Calculated properties

- Lu2V2O7 in No. 1: HSE06 optical permittivity ε_opt 4.52, refr. index 2.13, n_max − n_min 0.480, reflectivity below the band gap 0.130, optical polarizability 19.7 Å³ per formula unit
- PbZr3O4F6 in No. 225: r2SCAN computed Eg (direct) 3.92 eV, computed SOC-corrected band gap 3.06 eV
- antiperovskite Sc3AlC: r2SCAN (remark: may be too low, without LO-TO splitting) high-frequency edge of the phonon DOS 582 cm^-1
- GeRuTe in No. 14, 600 K: r2SCAN Λ_median of heat-carrying phonons 28 nm, κ-weighted median phonon speed 2.7 km s⁻¹, median τph (heat carriers) 9.3 ps